## product complex for the gas-phase ligand-exchange reaction InH2Cl + AlH3 → InH3 + AlH2Cl, singlet
ωB97X-D3(BJ) results
In-Cl distance (bond that the reaction breaks): 4.09 Å
In-Cl Mayer bond order (bond that the reaction breaks): 0.00
Al-H distance (bond that the reaction breaks): 3.72 Å
Al-H Mayer bond order (bond that the reaction breaks): 0.00
In-H distance (bond that the reaction forms): 1.70 Å
In-H Mayer bond order (bond that the reaction forms): 0.96

## the transition state of the gas-phase ligand exchange InCl3 + BBr3 → InBrCl2 + BBr2Cl, singlet path, step 2 of 2
ωB97X-D3(BJ) results
In-Cl distance (bond that the reaction breaks): 2.62 Å
In-Cl Mayer bond order (bond that the reaction breaks): 0.36
B-Br distance (bond that the reaction breaks): 2.56 Å
B-Br Mayer bond order (bond that the reaction breaks): 0.41
In-Br distance (bond that the reaction forms): 2.49 Å
In-Br Mayer bond order (bond that the reaction forms): 0.77

## the reactant complex of the gas-phase protolysis InClI2 + HI → InI3 + HCl, singlet
ωB97X-D3(BJ) results
In-Cl distance (bond that the reaction breaks): 2.32 Å
In-Cl Mayer bond order (bond that the reaction breaks): 0.98
H-I distance (bond that the reaction breaks): 1.61 Å
H-I Mayer bond order (bond that the reaction breaks): 0.96
In-I distance (bond that the reaction forms): 2.97 Å
In-I Mayer bond order (bond that the reaction forms): 0.36